First-principles data

When Ga_Al near the Al2O3/Al0.25Ga0.75N(0001) interface (3.1 Å into the amorphous Al2O3 from interface 2, the N face, (000-1), of Al0.25Ga0.75N against Al2O3, at a site bonded to 4 O) is calculated with HSE06 (remark: one site in one model), the net spin moment (charge state 0) is 0.00 μB, the length of the Ga atom's shortest bond, to O (charge state 0) is 1.765 Å and the intrinsic atomic orbital (IAO) charge of the Ga atom (charge state 0) is 1.17 e. We ran HSE06 on O_N at a two-Si-backed N dangling-bond site near the interface of Si3N4 with the polar faces of GaN (2.5 Å into the amorphous Si3N4 from interface 2, the N face, (000-1), of GaN against Si3N4) (remark: one site in one model) and found that its net spin moment (charge state -1) is 1 μB, its length of the O atom's shortest bond, to Si (charge state -1) is 1.637 Å, its intrinsic atomic orbital (IAO) charge of the O atom (charge state -1) is -0.93 e and its largest Hirshfeld spin of one atom, on Si (charge state -1) is 0.58 μB. When a near-interface oxygen interstitial in SiO2/4H-SiC(11-20) (0.8 Å into the amorphous SiO2 from interface 1, bonded to 2 Si at charge +1, bonded to 2 Si at charge -2) is calculated with HSE06 (remark: one site in one model; the defect moves or rebonds away from this site; a charge may be bound only by the small cell), the net spin moment (charge state +1) is 1 μB, the length of the O atom's shortest bond, to Si (charge state +1) is 1.596 Å, the intrinsic atomic orbital (IAO) charge of the O atom (charge state +1) is -0.90 e and the largest Hirshfeld spin of one atom, on O (charge state +1) is 0.82 μB. We ran HSE06 on an O vacancy near the interface of HfO2/SiO2 on Si0.75Ge0.25(001) strained to Si (1.3 Å into the amorphous SiO2 from interface 1, the upper (001) face of Si0.75Ge0.25 against SiO2, at a site bonded to 2 Si) (remark: one site in one model) and found that its net spin moment (charge state +1) is 1 μB, its shortest distance across the vacancy, Si-Si (charge state +1) is 4.42 Å and its largest Hirshfeld spin of one atom, on Si (charge state +1) is 0.57 μB. When tin on the gallium site with added hydrogen near the interface of a-HfO2 on a-InGa3Zn2O8 (1.2 Å into the amorphous InGa3Zn2O8 from interface 1) is calculated with HSE06 (remark: one site in one model; its depth differs with its charge), the net spin moment (charge state 0) is 0.00 μB. We ran HSE06-D3(BJ) on r2SCAN+rVV10 geometries on one C atom on free-standing monolayer h-BN with a Stone-Wales defect (the relaxed defect's two sides differ, and one is called the upper, where it lands from below) (remark: bonds of the sheet break open; the atom heals the defect) and found that its net spin moment is 2 μB and its computed gap between the filled and empty levels at Γ (in a periodic sheet of 72 atoms) is 2.47 eV. When V_O + 2 H near the a-Al2O3/a-SiO2 interface (1.7 Å into the amorphous SiO2 from interface 1) is calculated with HSE06 (remark: one site in one model), the net spin moment (charge state +2) is 0.00 μB. When Br (one atom) on suspended graphene containing a divacancy (where it lands) is calculated with rev-vdW-DF2 on r2SCAN+rVV10 geometries (remark: the spin state depends on the k-mesh), the net spin moment is 0.00 μB. We ran HSE06 on an N vacancy near the interface of Si2N2O on Si(001) (2.4 Å into the amorphous Si2N2O from interface 1, at a site bonded to 3 Si) (remark: one site in one model) and found that its net spin moment (charge state -1) is 0.00 μB and its shortest distance across the vacancy, Si-Si (charge state -1) is 2.33 Å. When a single S atom on free-standing graphene with a 5-7-7-5 (Stone-Wales) defect (at the transition state for passing through) is calculated with r2SCAN+rVV10 (remark: bonds of the sheet break open; the atom heals the defect), the net spin moment is 0.00 μB, the size of the largest atomic moment that opposes the main one (in its PAW sphere) is 0.43 μB and the size of the largest atomic moment (in its PAW sphere) is 0.51 μB. When a Ga vacancy near the interface of Al2O3 on In0.5Ga0.5As(110) (9.1 Å into the In0.5Ga0.5As from interface 2, the lower (110) face of In0.5Ga0.5As against Al2O3, at a site bonded to 4 As) is calculated with HSE06 (remark: one site in one model; the defect moves or rebonds away from this site), the net spin moment (charge state 0) is 1 μB, the shortest distance across the vacancy, As-As (charge state 0) is 2.47 Å and the largest Hirshfeld spin of one atom, on Ga (charge state 0) is 0.26 μB. We ran HSE06 on P_Si + H near the HfO2/Si(001) interface (8.5 Å into the Si from interface 1, the upper (001) face of Si against HfO2) (remark: one site in one model; the passivant doesn't stay bonded at the defect) and found that its net spin moment (charge state 0) is 0.00 μB. We ran HSE06 on an O vacancy with added NH near the interface of amorphous SiO2 on amorphous InGaZnO4 (0.3 Å into the amorphous SiO2 from interface 1) (remark: one site in one model; the passivant doesn't stay bonded at the defect) and found that its net spin moment (charge state +2) is 0.00 μB. When an extra nitrogen atom in an interstitial position near the (001) Si/SiO2 boundary (atomistic model 2) (1.3 Å into the Si from interface 1, bonded to 3 Si at charge +1, bonded to 3 Si at charge -1) is calculated with HSE06 (remark: one site in one model), the net spin moment (charge state +1) is 0.00 μB, the length of the N atom's shortest bond, to Si (charge state +1) is 1.703 Å and the intrinsic atomic orbital (IAO) charge of the N atom (charge state +1) is -1.10 e. When an N vacancy close to the Si3N4/Al0.25Ga0.75N interface for the two polar orientations of Al0.25Ga0.75N (5.0 Å into the amorphous Si3N4 from interface 1, the metal face, (0001), of Al0.25Ga0.75N against Si3N4, at a site bonded to 3 Si) is calculated with HSE06 (remark: one site in one model), the net spin moment (charge state -1) is 0.00 μB and the shortest distance across the vacancy, Si-Si (charge state -1) is 2.41 Å. We ran HSE06 on a near-interface Ga vacancy, Al2SiO5 on (0001) GaN (6.1 Å into the GaN from interface 1, the Ga face, (0001), of GaN against Al2SiO5, at a site bonded to 4 N) (remark: one site in one model; the defect moves or rebonds away from this site) and found that its net spin moment (charge state +3) is 0.00 μB and its shortest distance across the vacancy, N-N (charge state +3) is 1.27 Å.